DFT results

r2SCAN+D3(BJ) run on C₄Cl₃CoO₄Si [R3, No. 146], uniaxial [11-20] strain of -1.5% finished: mean electron effective mass = 6.56 m_e